Computed values

Ta substituting for Al at the Σ5 (310)[001] symmetric tilt grain boundary in θ-CuAl2, 1.1 solute atoms per nm² | RPBE (remark: not checked against measurements; may include another fault beside the boundary) | segregation energy at the most favourable site relative to the corresponding bulk CuAl2 site, negative if bound -0.30 eV